orthorhombic Ru₃AuAl₄ (Pmmm), gallium-on-aluminum substitution (Ga_Al) (next to 6 Al and 8 Ru), substituted fraction x = 1/16 by r²SCAN → cell length a 3.089 angstrom, b lattice parameter 4.199 angstrom, unit-cell parameter c 8.477 angstrom, average distance from the dopant site to its 14 nearest neighbors 2.781 angstrom, volumetric strain based on volume per atom 0.083 %
orthorhombic Mn₃Ru₂CoAs₃(0 1 0) surface (Amm2), 5.5 Å thick film by r²SCAN → surface formation energy 1.54 J m⁻²
hexagonal CaAg₆Ga₄ (P6̄m2), lead-on-silver substitution (Pb_Ag) (10-fold site), substituted fraction x = 1/18 by r²SCAN → cell length a 7.458 angstrom, unit-cell parameter c 4.329 angstrom, average distance from the dopant site to its 10 nearest neighbors 3.082 angstrom, volumetric strain based on volume per atom 2.344 %
triclinic Ta₂Se₉ (P1̄), neutral selenium-site vacancy (V_Se) (site 4 of 9), 44-atom cell, Ta-rich growth conditions by rev-vdW-DF2 (remark: doubtful: it includes the strain energy of another functional's geometry) → formation energy 0.04 eV
trigonal Pd₂CuAl₃(112̄0) surface (P3̄m1), 8.5 Å thick film by r²SCAN → surface formation energy 1.31 J m⁻²
monoclinic scandium tantalate (ScTaO₄) (P2/m), 2D form, 3-layer stack by MACE-MPA-0+D3(BJ) (machine-learned potential) → cleaving energy 0.39 J m⁻²
tetragonal MgAg₂SiS₄(1 0 0) surface (I4̄2m), 8.2 Å thick film by HSEsol → electron affinity 4.70 eV
TaMo3Se6Te2 (P-6m2) by r2SCAN-L (remark: doubtful: the cell's symmetry or starting geometry may have kept it from a lower structure) → mean density of states in a window of roughly ±0.4 eV centred on EF 0.270 states/eV per atom
LaFeSi2 (Cmcm) by HSE12s → calculated Eg 0.00 eV
trigonal BaTlO₆I (P312), nitrogen-on-oxygen substitution (N_O), substituted fraction x = 1/18 by r²SCAN → calculated widest gap in the density of states around EF 1.460 eV, calculated HOMO-LUMO gap 1.460 eV
monoclinic AsNbO₄ (Pc), neutral oxygen-site vacancy (V_O) (site 2 of 4), 24 atoms per supercell, pure elements as reference by MACE-MPA-0+D3(BJ) (machine-learned potential) → formation energy 4.53 eV
Pb8S6SeTe (P2/m), Li substituting for Pb (site 3 of 4), 1 in 16 by N12 (remark: doubtful: it includes the strain energy of another functional's geometry) → substitution energy -0.30 eV